Computed values

Crystal, Space group, System, Functional, Remark, Result
monoclinic ZrO2, P21/c, "Ti on Zr's site next to Y on Zr's site, charge 0, spin 1/2, about C1 symmetry, nucleus: O with 1 Ti at 1.86 Å, 1 Zr at 2.14 Å and 1 Y at 2.47 Å, 2.33 Å from the atom with the most spin", DD-PBE0 on HSE06 geometries, "a lower, rearranged state exists", isotropic ¹⁷O hyperfine coupling a -28.6 MHz; axial ¹⁷O hyperfine coupling b (A∥ = a + 2b) -35.2 MHz; quadrupole coupling eQVzz/h of ¹⁷O -3.37 MHz; net spin on the atom (in its Voronoi cell) 0.217 electrons
ordered Hf0.5Zr0.5O2, "Pc, No. 7", "Ta at the Hf position, polar orthorhombic phase, Hf and Zr in alternate (001) planes, charge 0, spin 1/2, about C1 symmetry, nucleus: O with 1 Ta at 2.09 Å, 2 Zr at 2.14 to 2.25 Å and 1 Hf at 2.28 Å, 2.09 Å from the atom with the most spin", DD-PBE0 on HSE06 geometries, -, isotropic ¹⁷O hyperfine coupling a 2.29 MHz; axial ¹⁷O hyperfine coupling b (A∥ = a + 2b) -2.45 MHz; quadrupole coupling eQVzz/h of ¹⁷O -1.65 MHz; net spin on the atom (in its Voronoi cell) 0.025 electrons
corundum (Al2O3), -, "Ru at the Al position, charge +2, spin 3/2, about C3 symmetry, nucleus: O with 3 Al at 1.91 to 2.08 Å and 1 Ru at 1.96 Å, 1.96 Å from the atom with the most spin, mean of 3 alike", r²SCAN on HSE06 geometries, in a test radical the isotropic part was over 25% off the all-electron value, isotropic ¹⁷O hyperfine coupling a -3.76 MHz; axial ¹⁷O hyperfine coupling b (A∥ = a + 2b) 2.61 MHz
baddeleyite-type HfO2, -, "complex of S at the O position and Zr at the Hf position, charge -1, spin 1/2, on the O site with 3 Hf at a mean 2.08 Å, about C1 symmetry, nucleus: O with 3 Hf at 2.13 to 2.25 Å and 1 Zr at 2.18 Å, 2.18 Å from the atom with the most spin", DD-PBE0 on HSE06 geometries, -, isotropic ¹⁷O hyperfine coupling a 1.12 MHz; axial ¹⁷O hyperfine coupling b (A∥ = a + 2b) -6.19 MHz; quadrupole coupling eQVzz/h of ¹⁷O -0.50 MHz; net spin on the atom (in its Voronoi cell) 0.069 electrons